Simulation summary

| compound | space group | system | method | remark | result |
|---|---|---|---|---|---|
| gas-phase dissociative ionization e⁻ + Mo(NtBu)Me → MoMe⁺ + NtBu + 2 e⁻ | - | - | CCSD(T)//ωB97X-D3(BJ) | not checked against measurements; a large triples correction | thermodynamic energy threshold E_thr at 0 K 11.83 eV |
| the gas-phase ion-pair formation e⁻ + InCl2(NMe3) → InCl2⁻ + NMe3⁺ + e⁻ | - | - | CCSD(T)//ωB97X-D3(BJ) | not checked against measurements | thermodynamic energy threshold E_thr at 0 K 5.68 eV |
| trisilylamine adsorbed on hydroxylated hexagonal La2O3(0001), with 10.0 OH per nm² | - | adsorbed without dissociation, 0.83/nm² | r²SCAN+rVV10 | one of several forms of this termination; the surface is metastable, as it has a lower form; a bond of the surface opens | net QTAIM charge of the adsorbate 0.03 e; E_vac(after adsorption) − E_vac(before adsorption) 1.17 eV |
| Si-O bond breaking by HF(aq) in SiO₂ modeled as a Si(OH)₃-OSi(OH)₂F cluster | - | microsolvated by 3 extra waters, 1 mol/L etchant, associative route | PBE0-D3(BJ)/SMD//B3LYP-D4 | this method missed its lab check | ΔG‡ at 25 °C (maximum rise in G from the reactants or any prior minimum) 47.1 kJ mol⁻¹; per-bond log10 TST rate (rate in s⁻¹) for 1 M etchant at T = 25 °C 4.5 |
| the product complex of the gas-phase protolysis Co(CH2CHCH2)(CO)3 + H2O2 → Co(OOH)(CO)3 + CH3CHCH2 | - | singlet | ωB97X-D3(BJ) | - | ΔS(298 K, 1 bar) relative to separated reactants -149.8 J/(mol K); overall charge on the first reactant's atoms by Hirshfeld (stockholder) partitioning 0.23 e |
| GaP (gallium(III) phosphide) | - | diffusion of interstitial B, path: the lowest for long-range travel, charge -1 | r²SCAN | a rival form or path lies close; not checked against measurements | energy barrier to migration with the cell volume changed hydrostatically by -1.5% 0.914 eV; energy barrier to migration with the cell volume changed hydrostatically by +1.5% 0.858 eV; activation energy for migration in the most favorable orientation, (001) biaxial strain of -2% 0.934 eV; activation energy for migration in the most favorable orientation, (001) biaxial strain of +2% 0.799 eV; activation energy for migration in the most favorable orientation, uniaxially stressed along [110] to -1% strain 0.903 eV; activation energy for migration in the most favorable orientation, uniaxially stressed along [110] to +1% strain 0.901 eV |
| F-terminated Si(100)-(2×1), one F per dimer atom | - | etch step (*Ge)2(*SiF)SiF + F(g) → (*Ge)(*SiF)SiF2 + *Ge• (F• breaking the Si-Ge back bond, from the Si side; Ge in place of two of the site's Si neighbours), 1.18 nm² surface cell | r²SCAN+rVV10 | this method missed its lab check on barriers; no saddle was found; semilocal DFT tends to lower or remove radicals' barriers | barrier height measured from the initial state of the reaction path 0.00 eV |
| amorphous SiO₂ with fluorine, reconstructed | - | one impact of a neutral 50 eV Ar atom, incident at 30° from the normal, on a line that passes 1.22 Å from F at the top and 0.88 Å from O 3.1 Å below the top, slab at 0 K, depths below the host's highest atom, negative above it | r²SCAN molecular dynamics | one trajectory, not a mean; a learned potential made the glass | projectile's kinetic energy 199 fs into the simulation 4.44 eV |
| ZnTe | F-43m | As on Zn's site, charge +1, no free-carrier scattering, 1e20 defects/cm³ | r²SCAN + T-matrix and Boltzmann transport | this method missed its lab check on dopants that give free carriers; the defect's scattering is probably a little low | average inverse phonon lifetime due to defects at 0.5 THz 0.74 ns⁻¹; average inverse phonon lifetime due to defects at 1 THz 40 ns⁻¹; average inverse phonon lifetime due to defects at 1.5 THz 63 ns⁻¹; average inverse phonon lifetime due to defects at 2 THz 32 ns⁻¹ |
| bare RuAl(110) | - | ordered monolayer of the alkyne C20H38 (R-C≡CH → RCC* + ½ H2, R = octadecyl), 3.19 molecules per nm², 2 per cell | BEEF-vdW on rev-vdW-DF2 geometries | not checked against measurements; r2SCAN+rVV10's magnetism here may be an artefact | reaction energy per molecule relative to the uncoated surface and gas-phase molecules (negative = favorable) -2.60 eV; work function Φ of the uncoated substrate 4.92 eV |
| SiC (carborundum) | P6₃mc | wurtzite, uniaxial tension along [101̄0], all other stress components relaxed | GGA-PBEsol | not checked against measurements | ε_eng at peak tensile stress 18.6 % |
| reaction of gaseous Mo(PF₃)₆ with 2 SiH₂I₂(g) to give solid MoSi₂, 6 PF₃(g) and 4 HI(g) | - | - | r²SCAN+rVV10//rev-vdW-DF2 | this method missed its lab check, putting depositions too far uphill | thermodynamic driving force as ΔG of reaction at 200 °C, each gas at 1 bar -0.30 eV; thermodynamic driving force as ΔG of reaction at 300 °C, each gas at 1 bar -1.35 eV; thermodynamic driving force as ΔG of reaction at 400 °C, each gas at 1 bar -2.39 eV |
| Si-O bond breaking by HF(aq) in SiO₂ modeled as a SiF₃-OSi(OH)₃ cluster | - | no additional explicit waters, 1 M etchant, associative pathway | DLPNO-CCSD(T)/CBS//B3LYP-D4 plus ωB97M-V/SMD solvation | this method missed its lab check | free energy of the pre-reaction complex with respect to the isolated reactants at 25 °C 11.7 kJ mol⁻¹; relative Gibbs energy of TS1 (Si-F bond forming and H transfer, 25 °C, separated reactants taken as zero) 115.2 kJ mol⁻¹; ΔG of the adduct intermediate with respect to the separate reactants at 25 °C 23.0 kJ mol⁻¹; G(product complex) − G(separated reactants) at 25 °C 19.8 kJ mol⁻¹ |
| ZrSiO₄ (zirconium orthosilicate) | I4₁/amd | O vacancy neighboring an interstitial H atom, q = -3 | r²SCAN | - | Bader partial charge q on one silicon atom lying 1.4 Å from the defect center 1.78 e; Bader partial charge q on one zirconium atom lying 1.6 Å from the defect center 1.93 e; Bader partial charge q on one zirconium atom lying 2.1 Å from the defect center 2.33 e; Bader partial charge q on one oxygen atom lying 2.3 Å from the defect center -1.46 e; Bader partial charge q on one oxygen atom lying 2.5 Å from the defect center -1.51 e; net Bader charge of one oxygen atom located 2.6 Å from the center of the defect, for the lower-valued of 2 kinds of site there -1.49 e |
| oxidation of the Ge–Si bond in the SiGe cluster model GeH₂(SiH₃)-SiH₃ by HO₂⁻ in water | - | stepwise oxidative pathway, 1 M etchant, 4 added explicit waters | ωB97M-V/SMD//B3LYP-D4 | this method missed its lab check; ωB97M-V's barriers for Ge and SiGe are far above those from measured etch rates | ΔG‡ at 25 °C (maximum rise in G from the reactants or any prior minimum) 44.9 kJ mol⁻¹; per-bond log10 TST rate (rate in s⁻¹) for 1 M etchant at T = 25 °C 4.9; log_10 of the per-bond second-order Eyring rate constant (M⁻¹ s⁻¹) at 25 °C in the dilute limit 4.9 |
| amorphous mixed oxide of indium, gallium and zinc in the atomic proportions 4:1:1 | - | O atom (neighbours Ga at 1.87 Å (which has 4 O), Ga at 1.98 Å (4 O), Zn at 2.05 Å (3 O), In at 2.18 Å (5 O); 2.54 Å from the defect) at an O vacancy (charge 0; the missing O was bonded to 2 In, 1 Ga and 1 Zn; nearest metals Zn at 1.7 Å, Ga at 1.7 Å, In at 2.4 Å, In at 2.4 Å and Ga at 3.3 Å) | LAK ΔSCF on r²SCAN geometries | not checked against measurements; a learned potential made the glass | E_B(O 1s) − ⟨E_B(O 1s, defect-free film)⟩ 0.94 eV |
| clean C54-TiSi₂(001) slab | - | surface Ti atom (bonded to H and 8 Si, and to Si of the adsorbate; level with the adsorbate-free surface's top heavy atom) beside intact adsorbed SiH2, surface coverage 0.64 nm⁻² | RPBE ΔSCF on r²SCAN+rVV10 geometries | its lab check passed, but had no case like this; the thin slab distorts; the surface is metastable, as it has a lower form | titanium 2p3/2 core-electron binding energy shift (ΔCEBE) from the same level in the substrate 0.38 eV |
| AuCu₃ | Pm3̄m | mode I cleavage on (111), ordered fcc (L1₂) | r²SCAN | this method missed its lab check; leaves out plastic flow and lattice trapping | minimum Griffith mode-I fracture toughness over crack-front directions 0.67 MPa m^0.5; Griffith fracture toughness K_Ic (max. over crack front orientations) 0.68 MPa m^0.5 |
| indium gallium oxide (amorphous, 2 In per 1 Ga) | - | O atom (neighbours In at 2.08 Å (which has 5 O), In at 2.11 Å (5 O), In at 2.18 Å (6 O); 2.24 Å from the defect) at an O vacancy (charge +2; the missing O was bonded to 3 In; nearest metals In at 2.2 Å, In at 2.3 Å, In at 2.5 Å, In at 3.4 Å and In at 3.4 Å) | LAK ΔSCF on r²SCAN geometries | not checked against measurements; a learned potential made the glass; without the cell's charged background, about 0.2 eV higher per unit of positive charge | E_B(O 1s) − ⟨E_B(O 1s, defect-free film)⟩ 0.52 eV |
| shorted FeCAP made of (111)-oriented Pca21 HfO₂ and Ru(0001) electrodes | - | 6 cation planes thick, hcp Ru strained to fit the film, abrupt single-domain model, polarization counted from cubic fluorite, with 1/2 N added for each outermost cation at its top interface, polarized away from the top interface, at the interface that the polarization points away from | r²SCAN+rVV10 | not checked against measurements | Δz_max of the film's O beyond its outermost cations 1.34 angstrom |
| undercoordinated Ge site (one dangling bond, three bonds to Ge) occupied by N instead of Ge near the interface between a film of GeO₂ and its Ge(001) substrate | - | 1.5 Å on the germanium side of interface no. 2 | HSE | one site in one model; one charge is only metastable; this method missed its lab check | 0/-1 trap level above the germanium valence band edge 0.75 eV; -1/-2 trap level above the germanium valence band edge 0.87 eV |
| amorphous mixed oxide of indium, gallium and zinc in the atomic proportions 2:1:2 | - | O atom (bonded to 1 Ga and 2 Zn; to 1 Ga and 3 Zn without the defect; 3.22 Å from the defect) at an O vacancy holding two H (charge +2; as one H on metal and a hydroxyl; the missing O was bonded to 1 In, 1 Ga and 1 Zn; nearest metals Ga at 1.7 Å, In at 2.3 Å, Zn at 2.4 Å, In at 3.3 Å and Zn at 3.4 Å) | HSE06 on r²SCAN geometries | such values missed their lab check; a learned potential made the glass | NQCC C_Q for ¹⁷O -4.45 MHz |
| GaN (gallium(III) nitride) | - | Cd-on-Ga substitution neighboring a Si-on-Ga substitution, charge state +1, total spin 1/2, approximate point group C1 | HSE | - | net spin magnetization summed over all Cd sites 0.04 electrons; net spin magnetization summed over all Ga sites -0.03 electrons; net spin magnetization summed over all N sites 0.99 electrons; net spin magnetization summed over all Si sites 0.00 electrons |
| O vacancy with 2 neighboring O replaced by 2 N, near the a-HfO₂/a-In₃GaZn₂O₈ interface | - | at a depth of 0.5 Å in amorphous In₃GaZn₂O₈ from interface 1 | HSE | one site in one model; the glass itself may hold the carrier; involves a charge at which two N have bonded as N2 or its anion; the defect moves or rebonds away from this site; this method missed its lab check | (+6/+5) charge transition level above the a-In₃GaZn₂O₈ VBM 1.67 eV |